Computed values

rev-vdW-DF2 gives Hf₂ZrTiSe₈ in No. 164 (-2.4% biaxial strain in the (0001) plane) a D(E) averaged from about 0.4 eV below to about 0.4 eV above EF of 0.228 states/eV per atom, a strain-induced change in total energy of 11.71 meV atom⁻¹ and a mean in-plane stress (negative in compression) of -3.220 GPa.